Formula & Case & Theory & Remark & Result \\
\hline
amorphous SiO2 with 4.1 OH per nm² & reaction MoF6 → MoF5* + F* at a full inhibitor layer of acetic acid (bound by AcOH + OH* → C2H3O2* + H2O; 3.4 per nm²), less one molecule per cell,, 1.45 nm² cell, gas at 10 Pa & transition-state theory on rev-vdW-DF2//r2SCAN+rVV10 & not checked against measurements; an unconfirmed saddle; one patch of a glass that a learned potential made; the slab has a lower form; with estimated vibrations & log10 of the rate constant of the reaction from the adsorbed state in s⁻¹ (400 °C) 4.4 \\
NH$_2$/NH-terminated amorphous Si$_3$N$_4$ (4.3 NH$_2$/nm², 4.3 NH/nm²) & reaction [C5H7O2]* + Ru(EtCp)(NC4H4) → EtCp* + [C5H7O2]Ru(NC4H4) (Ru(EtCp)(NC4H4) = (ethylcyclopentadienyl)(pyrrolyl)ruthenium) at a full inhibitor layer of acetylacetone (enol) (bound by Hacac + NH2* → C5H7O2* + NH3; 3.4 per nm²), less one molecule per cell,, 1.16 nm² supercell, gas pressure 10 Pa & transition-state theory on HSE06-D3(BJ)//r2SCAN+rVV10 & not checked against measurements; from a constrained structure, not a true saddle; its edge-sharing tetrahedra may be unusually reactive; one patch of a glass that a learned potential made; the slab has a lower form; with estimated vibrations & log10 of the rate constant of the reaction from the adsorbed state in s⁻¹ (250 °C) -52.4 \\